V_O near the interface of SiO2 on Si0.75Ge0.25(001), Si0.75Ge0.25 lattice-matched in plane to Si, 0.9 Å into the Si0.75Ge0.25 from interface 1, total charge 0, reaction: Si-Si + H2O → Si-OH + H-Si by r2SCAN+rVV10 + transition-state theory with a kT/h prefactor (remark: one path at one site in one model; the bonds that change differ from those named; not checked against measurements) => base-10 logarithm of the reverse rate constant (s⁻¹) including zero-point energy at 125 °C -6.3, base-10 logarithm of the reverse rate constant (s⁻¹) including zero-point energy at 400 °C 1.8